Computed values

| formula | symmetry | theory | volume per atom [Å^3/atom] |
|---|---|---|---|
| Mn2Rh2S5 | C2/c | r2SCAN+rVV10 | 18 |
| YTi3N5 | P-1 | r²SCAN | 12 |
| BiO5RhZn2 | Pmc2_1 | r2SCAN+rVV10 | 13 |
| Nb3N2 | R-3c | r²SCAN | 12 |